DFT results

compound, symmetry, case, functional, result
(10-11) Ag3NSeO3 surface, R3c, "terminated by half a layer of O, with AgNO beneath, from the bulk band edges", HSE, VBM depth below vacuum 6.44 eV
(100) SmCoIn5 surface, P4/mmm, "terminated by half a layer of In, with SmCoIn2 beneath", r²SCAN, surface formation energy 1.05 J/m^2